hydrogenated amorphous silicon carbonitride (SiCN:H) with 21% H (modelled as Si46N32C26H28), one NH3 molecule, at one cell's bottleneck, in a ring of 10 Si, 6 C and 4 N atoms, centred 1.79 Å from the nearest atom of the undisturbed glass, closest contact H to N 1.85 Å by r²SCAN+rVV10 (remark: not checked against measurements; the glass is a bond-switching model; for the intact gas, which may also react with the glass) → barrier to permeation (highest point of the easiest path through the glass, relative to the free gas) 0.40 eV, zero-point correction to the barrier to permeation 0.09 eV